crystal, system, theory, sum of IAO charges on the outer-shell water molecules [e]
[SbOCl2(OH)3]²⁻ dianion in the aqueous phase, "octahedral, singlet", ωB97M-V/SMD//B3LYP-D4 with 12 explicit outer waters, -0.53